Calculated properties

crystal & system & method & remark & total energy relative to the AbbA BaC-stacked bilayer [meV per unit cell] & perpendicular distance between facing atomic planes of neighbouring layers [Å] \\
\hline
antiparallel bilayer of CdI2-type ZnBr2 on GaSe midway between AbbA BaC and AbbA CbA stacking & stacking order: bottom → top, anions: uppercase, in-plane lattices: strained to match & rev-vdW-DF2 & not checked against measurements; sensitive to the choice of valence shells & 11.40 & 3.356 \\